Simulation summary

Calculations on C<sub>3</sub>H<sub>6</sub>N<sub>2</sub>O [I4<sub>1</sub>/a, No. 88] with r²SCAN+rVV10 yield an elastic modulus c<sub>11</sub> of 48.9 GPa, an elastic modulus c<sub>12</sub> of 6.1 GPa, an elastic modulus c<sub>13</sub> of 4.2 GPa, an elastic modulus c<sub>33</sub> of 55.6 GPa, an elastic modulus c<sub>44</sub> of 7.3 GPa and an elastic modulus c<sub>66</sub> of -0.4 GPa.

With r²SCAN, we obtain for NaEuAsS4 [Ama2] an elastic modulus c<sub>44</sub> of 17.7 GPa, an elastic modulus c<sub>55</sub> of 17.6 GPa and an elastic modulus c<sub>66</sub> of 15.3 GPa.

With r²SCAN, we obtain for Ru<sub>6</sub>YP<sub>4</sub> [P-6m2, No. 187] an elastic modulus c<sub>11</sub> of 421 GPa, an elastic modulus c<sub>12</sub> of 151 GPa, an elastic modulus c<sub>13</sub> of 183 GPa, an elastic modulus c<sub>33</sub> of 360 GPa and an elastic modulus c<sub>44</sub> of 106 GPa.

Calculations on AlPdTi<sub>4</sub> [P4/mmm, No. 123] with r²SCAN yield an elastic modulus c<sub>11</sub> of 199 GPa, an elastic modulus c<sub>12</sub> of 97.9 GPa, an elastic modulus c<sub>13</sub> of 119 GPa, an elastic modulus c<sub>33</sub> of 150 GPa, an elastic modulus c<sub>44</sub> of 98.5 GPa and an elastic modulus c<sub>66</sub> of 78.4 GPa.

With r²SCAN+U, we obtain for CoAgF<sub>5</sub> [C2/c, No. 15] an elastic modulus c<sub>11</sub> of 127 GPa, an elastic modulus c<sub>12</sub> of -19.1 GPa, an elastic modulus c<sub>13</sub> of 36.2 GPa, an elastic modulus c<sub>22</sub> of 118 GPa, an elastic modulus c<sub>23</sub> of -28.5 GPa and an elastic modulus c<sub>33</sub> of 102 GPa.

With r²SCAN, we obtain for Sn<sub>5</sub>Zn<sub>2</sub>Hg<sub>3</sub>Cu<sub>10</sub>S<sub>20</sub> [C2, No. 5] an elastic modulus c<sub>11</sub> of 108 GPa, an elastic modulus c<sub>12</sub> of 62.1 GPa, an elastic modulus c<sub>13</sub> of 49.2 GPa, an elastic modulus c<sub>22</sub> of 95.7 GPa, an elastic modulus c<sub>23</sub> of 63.5 GPa and an elastic modulus c<sub>33</sub> of 109 GPa.

With r²SCAN, we obtain for CuYC [C2/m, No. 12] an elastic modulus c<sub>46</sub> of 20.9 GPa.

Calculations on YScIr2Ga4 [Amm2] with r²SCAN yield an elastic modulus c<sub>44</sub> of 13.9 GPa, an elastic modulus c<sub>55</sub> of 60.2 GPa and an elastic modulus c<sub>66</sub> of 80.0 GPa.

Calculations on GdRbS<sub>2</sub> [R-3m, No. 166] with r²SCAN+rVV10 yield an elastic modulus c<sub>11</sub> of 91.8 GPa, an elastic modulus c<sub>12</sub> of 25.4 GPa, an elastic modulus c<sub>13</sub> of 27.4 GPa, an elastic modulus c<sub>33</sub> of 81.5 GPa, an elastic modulus c<sub>44</sub> of 29.3 GPa and an elastic modulus c<sub>14</sub> of 11.0 GPa.

Calculations on CrScZnS<sub>4</sub> [Imma, No. 74] with r²SCAN yield an elastic modulus c<sub>44</sub> of 48.4 GPa, an elastic modulus c<sub>55</sub> of 43.5 GPa and an elastic modulus c<sub>66</sub> of 29.8 GPa.

Calculations on ZnPd<sub>8</sub>As<sub>2</sub> [Cm, No. 8] with r²SCAN yield an elastic modulus c<sub>44</sub> of 29.0 GPa, an elastic modulus c<sub>55</sub> of 18.5 GPa, an elastic modulus c<sub>66</sub> of 40.4 GPa, an elastic modulus c<sub>15</sub> of -11.5 GPa, an elastic modulus c<sub>25</sub> of 3.7 GPa and an elastic modulus c<sub>35</sub> of 14.7 GPa.

With r²SCAN, we obtain for Pd<sub>6</sub>DyNaO<sub>8</sub> [Pm-3, No. 200] an elastic modulus c<sub>11</sub> of 288 GPa, an elastic modulus c<sub>12</sub> of 127 GPa and an elastic modulus c<sub>44</sub> of 38.5 GPa.